{"compound": "rhombohedral Cd₆HgS₇", "space_group": "R3m, rhombohedral", "method": "Stillinger-Weber (force field)", "lowest q = 0 optical phonon frequency ν_opt (minus sign if imaginary) [cm⁻¹]": 34.65}
{"compound": "rhombohedral PbSi₆C₃Ge₄", "space_group": "R3m, rhombohedral", "method": "PET-MAD-S 1.6 (machine-learned potential)", "lowest q = 0 optical phonon frequency ν_opt (minus sign if imaginary) [cm⁻¹]": 35.40}
{"compound": "monoclinic Sr₂In₂O₂S₃", "space_group": "C2/m, monoclinic", "method": "MACE-MPA-0 (machine-learned potential)", "lowest q = 0 optical phonon frequency ν_opt (minus sign if imaginary) [cm⁻¹]": 73.85}
{"compound": "PtZn2Sn", "space_group": "P63/mmc", "method": "PET-OMat-S (machine-learned potential)", "lowest q = 0 optical phonon frequency ν_opt (minus sign if imaginary) [cm⁻¹]": 18.29}